First-principles data

When one Zn atom on free-standing pristine monolayer 1H-MoTe2 is calculated with r2SCAN+rVV10 (remark: this method missed its lab check), the binding energy (at its deepest site, against the free atom, positive if bound) is 0.21 eV, the energy relative to the free atom (at the transition state for passing through) is 1.62 eV, the energy relative to bulk Zn (at its deepest site) is 1.48 eV and the energy relative to bulk Zn (at the transition state for passing through) is 3.31 eV. We ran HSE06-D3(BJ) on r2SCAN+rVV10 geometries on one H atom on free-standing monolayer h-BN with a divacancy (remark: barely checked against measurements) and found that its binding energy (at its deepest site, against the free atom, positive if bound) is 5.10 eV, its energy relative to ½ H2 (at its deepest site) is -2.84 eV and its energy relative to an adatom on the pristine sheet (at its deepest site) is -5.07 eV. When the substitutional-interstitial Mn-H pair (Mn on the Al site) in aluminium in Fm-3m, #225 (supercell of 108 sites, pair distance 4.36 Å, 1 shared host neighbour, H with 4 neighbouring Al) is calculated with r²SCAN (remark: not checked against measurements), the binding energy (positive if they attract) is -0.004 eV. We ran r2SCAN+rVV10 on one Bi atom on free-standing pristine graphene (remark: this method missed its lab check) and found that its binding energy (at its deepest site, against the free atom, positive if bound) is 0.18 eV, its energy relative to the free atom (at the transition state for passing through) is 13.78 eV, its energy relative to bulk Bi (at its deepest site) is 2.37 eV and its energy relative to bulk Bi (at the transition state for passing through) is 16.32 eV. When lone platinum adatom on suspended monolayer 1H-WSe2 with one W vacancy and its entire first Se coordination shell of six atoms also vacant is calculated with r2SCAN+rVV10 (remark: this method missed its lab check; the empty opening is metastable), the binding energy (at its deepest site, against the free atom, positive if bound) is 7.66 eV, the energy relative to bulk Pt (at its deepest site) is -1.55 eV and the energy relative to an adatom on the pristine sheet (at its deepest site) is -4.97 eV. We ran RPBE on rescaled r2SCAN geometries on the C-N pair (interstitial C and interstitial N) in Cu in Fm-3m (108-site supercell, 4.38 Å apart, sharing no host neighbours, C beside 6 Cu, N beside 6 Cu) (remark: not checked against measurements; may not be converged with the k-mesh) and found that its binding energy (positive if they attract) is -0.010 eV. When one nickel atom on an unsupported 1H-WSe2 monolayer with two neighbouring selenium vacancies on the upper side is calculated with RPBE on r2SCAN+rVV10 geometries (remark: the same calculation in r2SCAN+rVV10 missed its lab check), the binding energy (at its deepest site, against the free atom, positive if bound) is 3.77 eV, the energy relative to the free atom (at the transition state for passing through) is -0.61 eV, the energy relative to an adatom on the pristine sheet (at its deepest site) is -1.76 eV and the energy relative to an adatom on the pristine sheet (at the transition state for passing through) is 1.40 eV. We ran PBEsol on rescaled r2SCAN geometries on the substitutional-interstitial Ti-H pair (Ti on the Al site) in copper dialuminide in I4/mcm, #140 (structure: θ phase, supercell size: 96 sites) (remark: not checked against measurements; the interaction reaches far, so further shells and periodic images may matter) and found that its binding energy (of the most stable configuration found, positive if they attract) is 0.239 eV. We ran HSE06+rVV10 on r2SCAN+rVV10 geometries on individual Mo atom on a substrate-free, vacancy-free h-BN single layer (remark: the same calculation in r2SCAN+rVV10 missed its lab check) and found that its binding energy (at its deepest site, against the free atom, positive if bound) is 0.23 eV and its energy relative to the free atom (at the transition state for passing through) is 5.88 eV. We ran rev-vdW-DF2 on r2SCAN+rVV10 geometries on one sodium atom on an unsupported 1H-WS2 monolayer with two neighbouring sulfur vacancies on the upper side (remark: the same calculation in r2SCAN+rVV10 missed its lab check) and found that its binding energy (at its deepest site, against the free atom, positive if bound) is 1.98 eV, its energy relative to the free atom (at the transition state for passing through) is 5.49 eV, its energy relative to an adatom on the pristine sheet (at its deepest site) is -1.22 eV and its energy relative to an adatom on the pristine sheet (at the transition state for passing through) is 6.24 eV. We ran HSE06+rVV10 on r2SCAN+rVV10 geometries on single Ru adatom on a free-standing pristine GaS monolayer (remark: the same calculation in r2SCAN+rVV10 missed its lab check) and found that its binding energy (at its deepest site, against the free atom, positive if bound) is 4.75 eV. When single V atom on freestanding 1H-MoSe2 monolayer with an Se divacancy formed by removing the top and bottom Se atoms of one column is calculated with HSE06+rVV10 on r2SCAN+rVV10 geometries (remark: the same calculation in r2SCAN+rVV10 missed its lab check), the binding energy (at its deepest site, against the free atom, positive if bound) is 3.60 eV, the energy relative to the free atom (at the transition state for passing through) is -1.76 eV, the energy relative to an adatom on the pristine sheet (at its deepest site) is -1.99 eV and the energy relative to an adatom on the pristine sheet (at the transition state for passing through) is -0.16 eV. We ran HSE06+rVV10 on r2SCAN+rVV10 geometries on one Na atom on free-standing monolayer h-BN with a single B vacancy, at 6% biaxial tension (remark: the same calculation in r2SCAN+rVV10 missed its lab check) and found that its binding energy (at its deepest site, against the free atom, positive if bound) is 3.77 eV, its energy relative to the free atom (at the transition state for passing through) is -2.25 eV, its energy relative to an adatom on the pristine sheet (at its deepest site) is -3.63 eV and its energy relative to an adatom on the pristine sheet (at the transition state for passing through) is -2.11 eV. We ran r2SCAN+rVV10 on one Re atom on free-standing graphene with a divacancy whose 4 rim atoms are each terminated by one H (remark: this method missed its lab check; a second code binds it more weakly; a lower state that displaces an atom of the sheet isn't counted) and found that its binding energy (at its deepest site, against the free atom, positive if bound) is 2.85 eV. We ran HSE06+rVV10 on r2SCAN+rVV10 geometries on Mn adatom on free-standing O-doped 1H-MoSe2 monolayer (one upper-face Se replaced by O) (remark: the same calculation in r2SCAN+rVV10 missed its lab check) and found that its binding energy (at its deepest site, against the free atom, positive if bound) is 1.37 eV, its energy relative to the free atom (at the transition state for passing through) is 1.56 eV, its energy relative to an adatom on the pristine sheet (at its deepest site) is -0.69 eV and its energy relative to an adatom on the pristine sheet (at the transition state for passing through) is 2.24 eV. We ran r2SCAN+rVV10 on Pd single atom on free-standing 1L h-BN with a four-atom vacancy cluster (one N plus three neighbours) whose 6 rim atoms are substituted by O (remark: this method missed its lab check; a site away from the opening is lower) and found that its binding energy (at its deepest site, against the free atom, positive if bound) is 0.81 eV, its energy relative to bulk Pd (at its deepest site) is 3.63 eV and its energy relative to an adatom on the pristine sheet (at its deepest site) is 0.48 eV. When single Li atom on free-standing graphene with a six-atom vacancy (one ring removed) whose 6 edge atoms are each terminated by one H is calculated with rev-vdW-DF2 on r2SCAN+rVV10 geometries (remark: the same calculation in r2SCAN+rVV10 missed its lab check; a site away from the opening is lower), the binding energy (at its deepest site, against the free atom, positive if bound) is 1.18 eV and the energy relative to an adatom on the pristine sheet (at its deepest site) is 0.13 eV. We ran HSE06+rVV10 on r2SCAN+rVV10 geometries on one Hf atom adsorbed on free-standing monolayer h-BN with a six-atom (one-ring) hole whose 6 rim atoms are each capped by one H (remark: the same calculation in r2SCAN+rVV10 missed its lab check; a lower state that displaces an atom of the sheet isn't counted) and found that its binding energy (at its deepest site, against the free atom, positive if bound) is 1.10 eV and its energy relative to an adatom on the pristine sheet (at its deepest site) is -0.32 eV. When one Cs atom on free-standing pristine monolayer 1T-PtSe2 is calculated with rev-vdW-DF2 on r2SCAN+rVV10 geometries (remark: the same calculation in r2SCAN+rVV10 missed its lab check), the binding energy (at its deepest site, against the free atom, positive if bound) is 1.95 eV. When 1T-PtSe2 monolayer, free-standing, with one top-side Se point vacancy and one Mg atom is calculated with RPBE on r2SCAN+rVV10 geometries (remark: the same calculation in r2SCAN+rVV10 missed its lab check), the binding energy (at its deepest site, against the free atom, positive if bound) is 1.69 eV, the energy relative to the free atom (at the transition state for passing through) is -0.60 eV, the energy relative to an adatom on the pristine sheet (at its deepest site) is -1.35 eV and the energy relative to an adatom on the pristine sheet (at the transition state for passing through) is -0.26 eV. We ran rev-vdW-DF2 on r2SCAN+rVV10 geometries on one V atom on free-standing monolayer 1H-MoS2 with one Mo vacancy (remark: the same calculation in r2SCAN+rVV10 missed its lab check) and found that its binding energy (at its deepest site, against the free atom, positive if bound) is 12.44 eV, its energy relative to the free atom (at the transition state for passing through) is -6.40 eV, its energy relative to an adatom on the pristine sheet (at its deepest site) is -9.78 eV and its energy relative to an adatom on the pristine sheet (at the transition state for passing through) is -3.75 eV. When single Cu atom on freestanding monolayer 1H-WSe2 with a V_W defect is calculated with r2SCAN+rVV10 (remark: this method missed its lab check), the binding energy (at its deepest site, against the free atom, positive if bound) is 5.07 eV, the energy relative to the free atom (at the transition state for passing through) is -4.90 eV, the energy relative to bulk Cu (at its deepest site) is -0.94 eV, the energy relative to bulk Cu (at the transition state for passing through) is -0.77 eV, the energy relative to an adatom on the pristine sheet (at its deepest site) is -3.75 eV and the energy relative to an adatom on the pristine sheet (at the transition state for passing through) is -3.58 eV. We ran rev-vdW-DF2 on r2SCAN+rVV10 geometries on one Rh atom on free-standing monolayer h-BN with a single N vacancy (remark: the same calculation in r2SCAN+rVV10 missed its lab check) and found that its binding energy (at its deepest site, against the free atom, positive if bound) is 7.59 eV, its energy relative to the free atom (at the transition state for passing through) is -3.57 eV, its energy relative to an adatom on the pristine sheet (at its deepest site) is -6.26 eV and its energy relative to an adatom on the pristine sheet (at the transition state for passing through) is -2.24 eV. When single Al adatom on a free-standing h-BN monolayer containing a single N vacancy is calculated with rev-vdW-DF2 on r2SCAN+rVV10 geometries (remark: the same calculation in r2SCAN+rVV10 missed its lab check), the binding energy (at its deepest site, against the free atom, positive if bound) is 2.28 eV, the energy relative to the free atom (at the transition state for passing through) is 0.36 eV, the energy relative to an adatom on the pristine sheet (at its deepest site) is -1.96 eV and the energy relative to an adatom on the pristine sheet (at the transition state for passing through) is 0.68 eV. When one Na atom on free-standing monolayer 1H-MoS2 with a 21.8° tilt boundary of pentagons and heptagons, with Mo-Mo bonds is calculated with RPBE on r2SCAN+rVV10 geometries (remark: the same calculation in r2SCAN+rVV10 missed its lab check), the binding energy (at its deepest site, against the free atom, positive if bound) is 2.29 eV, the energy relative to the free atom (at the transition state for passing through) is 2.64 eV, the energy relative to an adatom on the pristine sheet (at its deepest site) is -1.42 eV and the energy relative to an adatom on the pristine sheet (at the transition state for passing through) is 3.51 eV. We ran rev-vdW-DF2 on r2SCAN+rVV10 geometries on Sb on free-standing graphene with an N_4 divacancy (N substituting rim carbons) (remark: the same calculation in r2SCAN+rVV10 missed its lab check) and found that its binding energy (at its deepest site, against the free atom, positive if bound) is 3.70 eV, its energy relative to the free atom (at the transition state for passing through) is -0.38 eV, its energy relative to an adatom on the pristine sheet (at its deepest site) is -3.52 eV and its energy relative to an adatom on the pristine sheet (at the transition state for passing through) is -0.20 eV. We ran RPBE on r2SCAN+rVV10 geometries on one K atom on free-standing pristine monolayer 1H-WS2 (remark: the same calculation in r2SCAN+rVV10 missed its lab check) and found that its binding energy (at its deepest site, against the free atom, positive if bound) is 0.75 eV and its energy relative to the free atom (at the transition state for passing through) is 11.20 eV. We ran rev-vdW-DF2 on r2SCAN+rVV10 geometries on 1T-PtS2 monolayer, free-standing, with one top-side S point vacancy and one Pd atom (remark: the same calculation in r2SCAN+rVV10 missed its lab check) and found that its binding energy (at its deepest site, against the free atom, positive if bound) is 4.21 eV, its energy relative to the free atom (at the transition state for passing through) is -0.67 eV, its energy relative to an adatom on the pristine sheet (at its deepest site) is -1.76 eV and its energy relative to an adatom on the pristine sheet (at the transition state for passing through) is 1.77 eV. We ran rev-vdW-DF2 on r2SCAN+rVV10 geometries on V on free-standing graphene with a quadruple vacancy formed by removing one C and its three nearest neighbours (remark: the same calculation in r2SCAN+rVV10 missed its lab check) and found that its binding energy (at its deepest site, against the free atom, positive if bound) is 4.51 eV and its energy relative to an adatom on the pristine sheet (at its deepest site) is -3.25 eV. We ran rev-vdW-DF2 on Ag single atom on pristine 1H-phase TaS2 monolayer, free-standing (remark: the same calculation in r2SCAN+rVV10 missed its lab check) and found that its binding energy (at its deepest site, against the free atom, positive if bound) is 2.03 eV, its energy relative to the free atom (at the transition state for passing through) is 2.19 eV, its energy relative to bulk Ag (at its deepest site) is 0.73 eV and its energy relative to bulk Ag (at the transition state for passing through) is 4.95 eV. When one Na atom on free-standing monolayer 1T-HfS2 with one S vacancy in the upper face is calculated with rev-vdW-DF2 on r2SCAN+rVV10 geometries (remark: the same calculation in r2SCAN+rVV10 missed its lab check; a site away from the opening is lower), the binding energy (at its deepest site, against the free atom, positive if bound) is 1.89 eV and the energy relative to an adatom on the pristine sheet (at its deepest site) is 0.37 eV. We ran r2SCAN+rVV10 on one iridium atom on free-standing graphene with a six-atom hole (one ring) whose 6 rim atoms are replaced by nitrogen (remark: this method missed its lab check) and found that its binding energy (at its deepest site, against the free atom, positive if bound) is 5.11 eV, its energy relative to bulk Ir (at its deepest site) is 2.48 eV and its energy relative to an adatom on the pristine sheet (at its deepest site) is -3.91 eV.